Q: What does vdW-DF2 give for SnEt4 adsorbed on bare Cu(111) (undissociated, 0.67 molecules/nm²) (remark: the same calculation in r2SCAN+rVV10 missed its lab check)?
A: The adsorption energy (negative if bound) is -0.65 eV.

Q: What does HSE06 on r²SCAN geometries give for an O atom (bonded to 1 In, 1 Ga and 2 Zn; to 2 In, 1 Ga and 2 Zn without the defect; 3.16 Å from the defect) at an O vacancy (charge 0; the missing O was bonded to 2 In, 1 Ga and 1 Zn; nearest metals In at 2.0 Å, In at 2.1 Å, Ga at 2.4 Å, Zn at 2.4 Å and In at 3.2 Å) in InGaZnO4 with an amorphous structure (remark: such values missed their lab check; a learned potential made the glass)?
A: The ¹⁷O QCC (C_Q) is -2.50 MHz.

Q: What does r²SCAN+rVV10 give for the reaction HfCl4 → HfCl3* + Cl* at a full inhibitor layer of acetic acid (bound by AcOH → C2H3O2* + ½ H2; 7.2 per nm²), less one molecule per cell, on clean Pt(111) (A = 1.67 nm² per cell) (remark: not checked against measurements; an inhibitor lifts off the surface, over an unknown barrier; includes a rearrangement of the surface; the inhibitors move aside, over an unknown barrier)?
A: The transition-state level, with the zero of energy at the separated reactants is -1.09 eV, the ΔE‡ (from the adsorbed state) is 0.12 eV and the change in transition-state energy on inhibition, inhibited minus uninhibited, most favourable site on each surface is 0.60 eV.

Q: What does r²SCAN give for polar orthorhombic (Pca21) HfO2 with Mg on 3.12% of the cation sites and compensating vacancies on 1.56% of the O sites ((111) film with ε_xx = ε_yy = +1% in the film plane, one Hf31MgO63 SQS supercell, homogeneous reversal via space group Pbcm, O atoms traversing the cation planes) (remark: the same calculation in r2SCAN+rVV10 missed its lab check; real films switch at far lower fields)?
A: The ideal coercive field from the steepest point of the switching energy profile, forward is 19.2 MV/cm and the intrinsic coercive field from max. dE/dP along the path, backward switching is 18.3 MV/cm.

Q: What does HSE06 on r²SCAN geometries give for an In atom (neighbours O at 2.06, 2.09, 2.15, 2.22 and 2.57 Å; nearest metal Ga at 3.23 Å; 4.42 Å from the defect) at an O vacancy (charge +1; the missing O was bonded to 3 In and 1 Zn; nearest metals In at 2.0 Å, Zn at 2.1 Å, In at 2.3 Å, In at 2.3 Å and In at 3.7 Å) in amorphous oxide with a metal composition of In:Ga:Zn = 2:1:1 (remark: not checked against measurements; a learned potential made the glass; it may ionize in a larger cell; this method's Ga and In couplings were 30 to 70% too small in two measured radicals; the isotropic part lacks core polarization; this form is never the stable one in HSE06)?
A: The isotropic ¹¹⁵In HFCC is 352 MHz, the ¹¹⁵In HFCC (smallest-magnitude principal component) is 346 MHz, the ¹¹⁵In hyperfine interaction along the principal axis of second-strongest coupling is 346 MHz and the largest-magnitude eigenvalue of the In-115 hyperfine matrix is 365 MHz.

Task: estimate the HSE06-D3(BJ)//r²SCAN+rVV10 result for the reaction GaCl3* → Ga vacancy + GaCl3(g) at a top Ga atom (originally bonded to 6 F) on six-coordinated surface site of GaF3(01-12) (surface area of 2.01 nm² per cell) (remark: not checked against measurements; a state may be metastable).
Answer: E_des of the etch product 2.50 eV

Q: What does LAK on r²SCAN+rVV10 geometries give for arsenic-doped 2H-MoSe2 (P63/mmc) at a doping level of 6.7×10²⁰ atoms/cm³ (2.08% Se-site substitution) (layered bulk crystal, periodic neutral dopants, pristine r2SCAN+rVV10 cell, no SOC) (remark: not checked against measurements)?
A: The energy of the conduction valley at 0.25 of the way from K to H relative to the band edge (undoped host) is 0.172 eV, the change on doping in the energy of the conduction valley at 0.25 of the way from K to H relative to the band edge is -0.002 eV, the depth of the valence valley at K below the valence band edge (undoped host) is 0.315 eV and the change on doping in the depth of the valence valley at K below the valence band edge is -0.019 eV.

Task: estimate the r²SCAN + Boltzmann transport with a constant mean free path result for ordered Mg0.75Hg0.25 (space group R32) (r²SCAN geometry) (remark: not checked against measurements).
Answer: orbital magnetoresistance with the field perpendicular to the current (three-axis average, field × mean free path = 100 T nm) 9.2 %, orbital magnetoresistance with the field perpendicular to the current (three-axis average, field × mean free path = 1000 T nm) 150 %, longitudinal orbital MR ratio [ρ(B) − ρ(0)]/ρ(0) at Bℓ = 100 T nm, three-axis mean 4.9 % and longitudinal orbital MR ratio [ρ(B) − ρ(0)]/ρ(0) at Bℓ = 1000 T nm, three-axis mean 59 %

Q: What does HISS give for a vanadium interstitial in zinc blende Si0.5Ge0.5 (chemically ordered alloy, total spin moment of 2 μ_B in the +1 charge state and 1 μ_B in the 0 charge state, with the +1 state in a metastable geometry) (remark: a lower electronic state was found; the spin is unsure; the carrier changes its orbital on the way; such barriers missed their lab check, and real ones can be far lower)?
A: The electron capture barrier from Marcus theory (initial charge state +1) is 0.00 eV.

Task: estimate the HISS result for near-interfacial V_O defect with one N atom added, a-Al2O3 on a-SiO2 (1.2 Å from interface 1 on the amorphous Al2O3 side) (remark: one site in one model; shallow levels aren't counted; includes a wider rearrangement of the stack).
Answer: stable charge state at the VBM of amorphous Al2O3 3 e and equilibrium charge state at E_F = E_C in a-Al2O3 -1 e

Q: What does RPBE on r²SCAN+rVV10 geometries give for one K atom on free-standing pristine monolayer 1T-HfSe2 (remark: the same calculation in r2SCAN+rVV10 missed its lab check)?
A: The adsorption energy at the most stable site, relative to the isolated atom (positive = bound) is 2.18 eV.

Q: What does r²SCAN+rVV10 give for the etch step (*Ge)(*Si)SiCl2 + HCl(g) → (*Ge)SiCl3 + *SiH (HCl breaking the Si-Si back bond; once the site has reacted with 1 Cl2; Ge in place of one of the site's Si neighbours) on Si(100)-(2×1), with one Cl on each dimer atom (1.18 nm² cell) (remark: includes the strain of a crowded layer)?
A: The bond length d_Si–Cl in the product for the bond formed in the reaction is 2.04 Å and the bond length d_Si–H in the product for the bond formed in the reaction is 1.49 Å.

Q: What does transition-state theory on optB88-vdW//r²SCAN+rVV10 give for the reaction F* + aniline → NHPh* + HF on F/TiN(111) (1 ML, adsorbed at the next-layer N sites) (0.93 nm² slab cell, gas phase at 10 Pa) (remark: not checked against measurements)?
A: The Arrhenius activation energy of the gaseous product's desorption step, 250 °C is 0.17 eV and the log10 k in s⁻¹ for the product desorption step at 250 °C is 12.6.

Task: estimate the ωB97M-V//ωB97X-D3(BJ) result for the CBrI + F⁺ dissociation channel of isolated CFBrI⁺ (remark: not checked against measurements).
Answer: ΔE_diss(0 K) 13.98 eV

Q: What does RPBE//rev-vdW-DF2 give for OH/Rh(111) with 1.9 acac nm⁻² preadsorbed (1.57 nm² cell, acac: acetylacetonate) (remark: the same calculation in rev-vdW-DF2 missed its lab check on clean surfaces)?
A: The formation energy referenced to gas-phase H2O and H2 is 0.43 eV.

Task: estimate the CCSD(T)//ωB97X-D3(BJ) result for gaseous InMe(vinyl) (name: methyl(vinyl)indium) (remark: not checked against measurements).
Answer: vertical IE 6.92 eV, adiabatic ionization potential 5.93 eV, vertical EA 0.99 eV, electron affinity (adiabatic) 1.47 eV and anion VDE 1.74 eV

Q: What does r²SCAN give for an In atom (with a share of the trapped electrons; neighbours O at 2.10, 2.17, 2.31 and 2.37 Å; nearest metal In at 2.78 Å; 2.68 Å from the defect) at interstitial H (charge -1; as a hydroxyl; nearest metals Ga at 2.5 Å, In at 2.7 Å, Ga at 2.8 Å, In at 3.1 Å and Ga at 3.3 Å) in amorphous In-Ga-O with In:Ga = 1:1 (remark: not checked against measurements; a learned potential made the glass; it may ionize in a larger cell; metals trap two of the electrons, and in HSE06 such forms are almost never as stable as charge +1; includes a lasting rearrangement of the glass; without the cell's charged background, about 0.2 eV higher per unit of positive charge; with the core hole its sign may differ)?
A: The initial-state indium 1s core-electron binding energy minus its mean value in the film without defects is -0.04 eV and the initial-state In 1s core-level shift (CLS) from the same atom's binding energy in the pristine structure is 0.17 eV.

Task: estimate the r²SCAN result for a substitutional copper impurity at the silicon site in 4H-carborundum (at the h site of Si, total magnetic moment 3 μ_B for q = 0 and 2 μ_B for q = -1) (remark: such energies were too low in their lab check).
Answer: vertical optical emission energy, conduction band to defect, charge 0 before capture 1.39 eV, vertical photoionisation energy for electron release from charge state -1 1.88 eV, vertical photoluminescence energy for hole capture at charge -1 0.73 eV and vertical valence-band-to-defect transition energy, initial charge 0 1.22 eV

Task: estimate the a collision-limit estimate on r²SCAN-D4//PBE0-D3(BJ) with Lindemann falloff result for the gas-phase reaction MoOI3 → MoI3 + O (remark: not checked against measurements).
Answer: common logarithm of an upper bound to k in s⁻¹ at 300 °C, N2 bath gas at 100 Pa -39.8

Task: estimate the r²SCAN-D4//ωB97X-D3(BJ) result for gaseous CH3CHFCH3 (name: 2-fluoropropane) (remark: this method's mean absolute error is over its lab check's limit).
Answer: vertical IE 11.33 eV

Q: What does r²SCAN ΔSCF on r²SCAN+rVV10 geometries give for a surface Ti atom (bonded to H and 7 Si, and to C and Al of the adsorbate; 0.1 Å above the adsorbate-free surface's top heavy atom) beside intact adsorbed AlMe2Cl on pristine C54 TiSi2(001) (θ = 0.64 nm⁻²) (remark: its lab check passed, but had no case like this; the thin slab distorts; the surface is metastable, as it has a lower form; at best metastable, as a reacted form is lower)?
A: The Ti 2p3/2 core-level shift with respect to the substrate line is 0.72 eV, the initial-state contribution to the Ti 2p3/2 core-level shift relative to the substrate peak is 1.10 eV and the Ti 2p3/2 XPS shift due to final-state effects, measured from the substrate's own peak is -0.38 eV.

Q: What does ωB97M-V/SMD//B3LYP-D4 give for the intermediate in the aqueous cleavage of the Si-O bond of SiF2-O in the ring SiF2O(SiH2O) (a cluster model of strained SiO2) by OH⁻ (3 further explicit waters, etchant at 1 mol/L, associative path; at this point: adduct)?
A: The WBI(Si–O_leaving) is 0.65, the charge of the central Si in Knizia's intrinsic atomic orbital scheme is 1.95 e and the IAO charge on the leaving O is -1.05 e.

Task: estimate the ωB97M-V/SMD//B3LYP-D4 result for the aqueous oxidation of the Si-Si bond of Si(OH)3-SiH3 (a cluster model of silicon) by H2O2 with F⁻ (extra explicit H2O: 3, etchant: 1 M and preassociated, oxidation: multistep) (remark: this method missed its lab check; the change with temperature is unreliable).
Answer: Gibbs free energy of activation ΔG‡ at 80 °C for the greatest climb from the reactants or any previously reached minimum 88.4 kJ mol⁻¹ and decadic logarithm of the Eyring–Polanyi rate per bond in s⁻¹ at 80 °C with the pre-formed etchant complex at 1 mol dm⁻³ -0.2

Task: estimate the r²SCAN ΔSCF result for a substitutional nitrogen impurity at the sulfur site in 2H-tungsten(IV) sulfide (space group P6_3/mmc) (2H polytype, at the measured lattice, charge -1, atom: W with 1 N at 2.03 Å and 5 S at 2.41 to 2.42 Å, 2.0 Å from the defect) (remark: such values missed their lab check, which had only other elements).
Answer: W 4f core-electron binding energy shift (ΔCEBE) relative to the pristine lattice -0.43 eV, initial-state W 4f binding-energy shift with respect to the pristine crystal -0.47 eV and final-state relaxation contribution to the W 4f BE shift from the perfect-lattice value 0.04 eV